Computed values

Task: estimate the vdW-DF-cx result for Co2Ni (space group Cm, no. 8) (+2% uniaxial strain along [001]).
Answer: net magnetic moment μ 1.30 Bohr magnetons per atom

Task: estimate the DFT (r2SCAN) result for LiMn2O4 (space group Imma, no. 74).
Answer: net magnetic moment μ 1.00 Bohr magnetons per atom